dissociation of adsorbed NH3 into adsorbed NH2 and H on CO-precovered Rh(111) (9.9 CO per nm²), 1.01 nm² cell; harmonic transition-state theory on r2SCAN+rVV10//rev-vdW-DF2 (remark: the same calculation in rev-vdW-DF2 missed its lab check on clean surfaces' barriers; the slab's lower magnetic state isn't used); log10 of the forward rate constant in s⁻¹ (200 °C) -6.2; log10 of the forward rate constant in s⁻¹ (300 °C) -2.7; log10 of the forward rate constant in s⁻¹ (400 °C) -0.3; log10 of the backward rate constant in s⁻¹ (300 °C, per site at unit coverages) 5.2; log10 of the reaction probability per collision from the gas (300 °C, if the layer doesn't block it) -4.7
β-Si3N4(0001) with 6.0 NH2 and 6.0 NH per nm², band of the rock of CH2 bonded to two C (mixed with the rock of CH3 bonded to C; one mode per cell) at the reacting site after the step N-H* + Ru(EtCp)(dmpd) → N-Ru(EtCp)* + Hdmpd (dmpd = 2,4-dimethylpentadienyl), 1.5 nm² cell; rev-vdW-DF2 (remark: such values missed their lab check in r2SCAN+rVV10; the product may have lower forms); harmonic wavenumber 775 cm-1
h-BN, C replacing N neighboring C replacing B, at the measured lattice, charge -1, spin 1/2, about C2v symmetry, nucleus: B with 2 N at 1.46 to 1.47 Å and 1 C at 1.48 Å, 2.51 Å from the atom with the most spin, mean of 2 alike; hybrid DFT (HSE06) (remark: in a test radical the isotropic part was over 25% off the all-electron value); principal ¹¹B hyperfine value (smallest in size) 0.72 MHz; principal ¹¹B hyperfine value (middle in size) 1.84 MHz; principal ¹¹B hyperfine value (largest in size) 14.6 MHz; core-polarization part of the isotropic ¹¹B hyperfine coupling -6.86 MHz
α-Al2O3 in R-3c, La on Al's site next to interstitial Cu, charge +3, spin 1, about C1 symmetry; r2SCAN on HSE06 geometries; net spin on all the Al atoms -0.01 electrons; net spin on all the Cu atoms 0.94 electrons; net spin on all the La atoms 0.01 electrons; net spin on all the O atoms 1.06 electrons
bilayer of a-HfO2 on top of a-In3GaZn2O8, O vacancy with added NH (charge 0; 0.1 Å into the amorphous In3GaZn2O8 from the interface; nearest its centre are H at 0.5 Å, N at 0.5 Å and Zn at 2.0 Å) in a stack; PBEsol on HSE06 geometries (remark: atoms' shifts narrowly missed their lab check; one small model of the interface; a lower structure may be missing); initial-state O 1s binding-energy shift caused by the defect (one atom 2.9 Å from the defect's centre, the higher in value of 2 sorts there) 0.09 eV; initial-state In 3d binding-energy shift caused by the defect (one atom 3.0 Å from the defect's centre) 0.03 eV; initial-state O 1s binding-energy shift caused by the defect (mean over 2 atoms 3.2 Å from the defect's centre) -0.06 eV; initial-state Zn 2p binding-energy shift caused by the defect (one atom 3.2 Å from the defect's centre) 0.03 eV; initial-state Hf 4f binding-energy shift caused by the defect (one atom 3.3 Å from the defect's centre) 0.00 eV; initial-state Zn 2p binding-energy shift caused by the defect (one atom 3.5 Å from the defect's centre) 0.09 eV
amorphous In2O3, one H2O molecule, at one cell's lowest site, centred 2.22 Å from the nearest atom of the undisturbed glass, closest contact H to O 1.37 Å; rev-vdW-DF2 on r2SCAN+rVV10 geometries (remark: not checked against measurements; a learned potential made the glass; for the intact gas, which may also react with the glass); solution energy (from the free gas, negative if bound) -0.80 eV
ZrSiO4 in I41/amd, Ag on Si's site, with the pure elements as reservoirs; hybrid DFT (HSE06) (remark: not converged with the cell's size; not checked against measurements); formation energy with Fermi level at valence band top (charge +3) 10.34 eV
one Au adatom on the Cu(110) surface biaxially compressed by 3%; transition-state theory on r2SCAN+rVV10 (remark: not checked against measurements); rate per path of hopping in the easiest direction (25 °C) 140000 s⁻¹; rate per path of hopping in the easiest direction (100 °C) 3.6e+06 s⁻¹; rate per path of hopping in the easiest direction (250 °C) 1.5e+08 s⁻¹; rate per path of hopping in the easiest direction (400 °C) 1.2e+09 s⁻¹
CdTe, Te vacancy, net spin 1 μB at charge +1 and 0 μB at charge 0; hybrid DFT (HSE06) (remark: one charge is never the lowest (negative U); one vibration describes it poorly; such barriers missed their lab check, and real ones can be far lower); classical capture barrier from the configuration-coordinate curves (electron capture at charge +1) 0.05 eV; Marcus capture barrier (electron capture at charge +1) 0.00 eV; classical capture barrier from the configuration-coordinate curves (hole capture at charge 0) 0.00 eV; Marcus capture barrier (hole capture at charge 0) 0.02 eV
GaN, Ga vacancy neighboring Ge replacing Ga, net spin 2 μB at charge 0 and 1 μB at charge -1; DD-r2SCAN (remark: such values missed their lab check); relaxation energy (charge 0, from the geometry of charge -1) 0.58 eV; Huang Rhys factor (charge 0, from the geometry of charge -1) 13; effective phonon energy (charge 0, along the 0/-1 configuration coordinate) 37 meV; relaxation energy (charge -1, from the geometry of charge 0) 0.65 eV; Huang Rhys factor (charge -1, from the geometry of charge 0) 14; effective phonon energy (charge -1, along the 0/-1 configuration coordinate) 40 meV
a-InGaZnO4 terminated by OH at an areal density of 6.9 nm⁻², band of the Si-O stretch of O bonded to Ga and Si (one mode per cell) at the reacting site after the step O-SiH2(NHtBu)* + H2O → O-SiH2(OH)* + tBuNH2 (earlier: SiH2(NHtBu)2 binds at O-H and loses NHtBu as tBuNH2), 1.2 nm² cell; r2SCAN+rVV10 (remark: not checked against measurements; one small patch, and a learned potential made the glass; the product may have lower forms); infrared intensity (per cell, field normal to the surface) 0.6 km/mol
(2×1) dimer reconstruction of silicon (100) bearing one chemisorbed hydrogen atom on each dimer atom, reaction Si-H* + BEt3 → Si-BEt2* + C2H6 (ligand exchange on a hydrogen-ended surface), 1.18 nm² cell; transition-state theory on HSE06-D3(BJ)//r2SCAN+rVV10 with a ωB97M-V cluster correction (remark: not checked against measurements); log10 of the rate constant of crossing the barrier in s⁻¹ (from the adsorbed state, 100 °C) -3.2; log10 of the rate constant of crossing the barrier in s⁻¹ (from the adsorbed state, 200 °C) 0.1; log10 of the rate constant of crossing the barrier in s⁻¹ (from the adsorbed state, 300 °C) 2.2; log10 of the rate constant of crossing the barrier in s⁻¹ (from the adsorbed state, 400 °C) 3.7
GaAs, H interstitial neighboring B replacing Ga, charge -1, C3v symmetry, local vibrational mode: the 3rd highest of 4, 2-fold degenerate; PBEsol at r2SCAN's lattice; harmonic wavenumber (64-site cell, one k-point) 539 cm-1
C_i near the SiO2/4H-SiC(1-100) interface, 1.0 Å into the amorphous SiO2 from interface 1, bonded to 1 C + 1 O at charge +2, bonded to 1 O at charge -2; hybrid DFT (HSE06) (remark: one site in one model; its rebonding leaves an atom further out short of a bond); net spin moment (charge state -1) 1 μB; length of the C atom's shortest bond, to O (charge state -1) 1.182 Å; intrinsic atomic orbital (IAO) charge of the C atom (charge state -1) 0.27 e; largest Hirshfeld spin of one atom, on C (charge state -1) 0.47 μB
HfO2 in Pca21, F on O's site next to F on O's site, charge +1, spin 1/2, on the O site with 3 Hf at a mean 2.10 Å and the O site with 3 Hf at a mean 2.10 Å, about C1 symmetry, nucleus: Hf with 7 O at 2.06 to 2.23 Å, 3.33 Å from the atom with the most spin; PBEsol on HSE06 geometries (remark: hardly checked against measurements for such a metal; this charge is never the stable one; the electron may be partly the host's own; the orbital term is left out, and may be large; the isotropic part lacks core polarization); isotropic ¹⁷⁷Hf hyperfine coupling a -6.71 MHz; axial ¹⁷⁷Hf hyperfine coupling b (A∥ = a + 2b) 2.54 MHz
α-cristobalite SiO2(101) with 4.9 single silanols per nm², band of the O-H stretch of weakly hydrogen-bonded OH bonded to Si (the higher in wavenumber of 2 such; one mode per cell) at the reacting site before the step Mg-O-H* + Hf(NMe2)4 → Mg-O-Hf(NMe2)3* + HNMe2 (earlier: MgCp2 binds at O-H and loses Cp as CpH, then H2O replaces the grafted group's Cp with OH, releasing CpH), 1.6 nm² cell; DFT-PBEsol (remark: not checked against measurements; other bonds also changed, which the equation doesn't show); infrared intensity (per cell, field normal to the surface) 11 km/mol
precursor complex in the gas-phase ligand metathesis of MoHF5 with AlH3 giving MoH2F4 and AlH2F, singlet; ωB97M-V//ωB97X-D3(BJ) (remark: not checked against measurements); enthalpy at 298 K relative to the separated reactants -28.3 kJ/mol
clean AlN(000-1)-2×2 with Al adatoms, neutral Sb atom on N's site, 1.00 nm² cell; r2SCAN+rVV10 (remark: this method missed its lab check; includes a rearrangement of the surface); segregation energy from the fifth atomic layer to the top atomic layer (a site that bears an adatom) (negative if favourable) -6.19 eV; segregation energy from the fifth atomic layer to the top atomic layer (a threefold site) (negative if favourable) -5.38 eV; segregation energy from the fifth atomic layer to the third atomic layer (negative if favourable) -2.66 eV
amorphous indium-zinc oxide (5:1 In:Zn), O atom (bonded to 3 In at 2.07 to 2.12 Å), defect-free, quenched sample 7; HSE06 on r2SCAN geometries (remark: such values missed their lab check; a learned potential made the glass); quadrupole coupling C_Q of ¹⁷O 6.12 MHz
RP-phase Sr5Ti4O13 with 1 Hf_Ti per 2 f.u., stress-free, space group P1, the ideal Ruddlesden-Popper cell's axes a ≤ b, single domain at 0 K and fixed strain; DFT-PBEsol (remark: the same calculation in r2SCAN+rVV10 missed its lab check; a very soft mode makes the permittivity uncertain along one axis; functionals disagree on whether it's polar; the cell is polar, so this may be a frozen ferroelectric's response); mean static permittivity 243; static permittivity along a 327; static permittivity along b 344; static permittivity along c 57.8
bare rutile GeO2(110), ordered monolayer of the carboxylic acid C5H10O2 (R-COOH → RCOO* + H*, R = butyl, H* on a surface anion), 2.8 molecules per nm², 1 per cell; r2SCAN+rVV10 on rev-vdW-DF2 geometries (remark: this kind of calculation missed its lab check; sensitive to the slab's thickness; such changes were mostly too negative); change in work function on coating (the step in the vacuum level, with no band bending) -2.53 eV
SnS-type single-layer SnGeSSe (top sublayer Ge + S, bottom sublayer Sn + Se), relaxed from a polar start; DFT (LDA) (remark: not checked against measurements); lattice constant along the armchair axis 4.272 Å; lattice constant along the zigzag axis 3.905 Å; thickness between its outer atomic planes 2.66 Å; polar displacement of the metals along the armchair axis 0.358 Å; in-plane 2D polarization 318 pC/m; electrostatic potential step (vacuum above minus below) -0.402 V
amorphous gallium-zinc oxide (1:5 Ga:Zn), O atom (neighbours Ga at 1.89 Å (which has 4 O), Zn at 1.94 Å (4 O), Zn at 2.05 Å (4 O), Zn at 2.16 Å (4 O); 2.61 Å from the defect) at interstitial H (charge -1; as H on metal; nearest metals Zn at 1.7 Å, Zn at 2.0 Å, Zn at 2.4 Å, Zn at 2.5 Å and Zn at 2.9 Å); HSE06 on r2SCAN geometries (remark: such values missed their lab check; a learned potential made the glass; usually not the lowest form at this charge); quadrupole coupling C_Q of ¹⁷O -3.89 MHz; field-gradient asymmetry η 0.79
chd* → cyclo[CH2CHCHCHCHCH]* + H* on Ru(0001) with 2.0 CH2CHCHCH2 nm⁻² preadsorbed, 1.02 nm² cell, chd: 1,3-cyclohexadiene; rev-vdW-DF2 (remark: this method missed its lab check on clean surfaces' barriers; the barrier may be too high, as the path starts above the reactants' lowest state; any barrier to entering the layer is left out); energy of the transition state relative to the gas-phase reactant -1.61 eV
Ti substituting for S in free-standing monolayer 1T-HfS2; hybrid DFT (HSE06) (remark: depends on the cell's size; the same atoms are lower as another defect; not checked against measurements); formation energy when neutral (from hcp Ti and α-S) 4.61 eV
amorphous In-Ga-Zn oxide (In:Ga:Zn = 2:1:3), Ga atom (bonded to 5 O; 2.99 Å from the defect) at an O vacancy (charge +2; the missing O was bonded to 2 In and 1 Zn; nearest metals In at 2.3 Å, In at 2.5 Å, Zn at 2.8 Å, Ga at 2.9 Å and Ga at 3.0 Å); DFT (r2SCAN) (remark: such values missed their lab check; a learned potential made the glass); quadrupole coupling C_Q of ⁷¹Ga -13.8 MHz; field-gradient asymmetry η 0.17
HfZrO4 in Pc, O vacancy neighboring Si replacing Hf, on the O site with 2 Hf + 1 Zr neighbours at a mean 2.11 Å, net spin 0 μB at charge 0 and 1 μB at charge -1, in a metastable form at charge -1; HISS (remark: it has rearranged away from the named sites; the host also self-traps holes; such values missed their lab check); vertical emission energy if radiative (hole capture at charge -1) 4.80 eV
a single Ir adatom on Pt(111) under 1.5% of biaxial tension; transition-state theory on RPBE with PBEsol's prefactor (remark: not checked against measurements; functionals disagree on its spin); rate per path of hopping in the easiest direction (25 °C) 16000 s⁻¹; rate per path of hopping in the easiest direction (100 °C) 770000 s⁻¹; rate per path of hopping in the easiest direction (250 °C) 6.2e+07 s⁻¹; rate per path of hopping in the easiest direction (400 °C) 7.1e+08 s⁻¹
gaseous Pt(OH)(dmap), name: (1-dimethylamino-2-propoxo)(hydroxo)platinum; ωB97M-V//ωB97X-D3(BJ); Pt 5d share of the extra electron's orbital in the relaxed anion 42 %; Pt 6s share of the extra electron's orbital in the relaxed anion 31 %; N 2p share of the extra electron's orbital in the relaxed anion 12 %; O 2p share of the extra electron's orbital in the relaxed anion 5 %; root-mean-square radius of the extra electron's orbital in the relaxed anion 1.8 Å
non-crystalline In–Ga–Zn oxide with [In]:[Ga]:[Zn] = 2:3:1, O atom (of a hydroxyl; neighbours Zn at 2.08 Å (which has 5 O), In at 2.23 Å (6 O), In at 2.28 Å (7 O); H at 0.973 Å; 0.97 Å from the defect) at interstitial H (charge +1; as a hydroxyl; nearest metals Zn at 2.5 Å, In at 2.7 Å, Zn at 2.7 Å, In at 2.8 Å and Ga at 3.1 Å); LAK ΔSCF on r2SCAN geometries (remark: a learned potential made the glass; includes a lasting rearrangement of the glass; without the cell's charged background, about 0.2 eV higher per unit of positive charge); core-level O 1s binding-energy shift (relative to its element's mean in the defect-free film) 1.12 eV
gaseous SiF3(hmds), name: (bis(trimethylsilyl)amino)trifluorosilane; r2SCAN-D4//ωB97X-D3(BJ) (remark: not checked against measurements); vertical ionization energy 8.95 eV; adiabatic ionization energy 8.60 eV
ZrO2 (Pca2₁) doped with Sn at 6.25% of the cation sublattice, (001) film at +2% biaxial strain, one quasi-random Zr30Sn2O64 cell; r2SCAN+rVV10; volume per cation site 34.93 Å³; mean polar displacement of the anions from their fluorite sites 0.241 Å; mean in-plane stress (positive if tensile) 7.2 GPa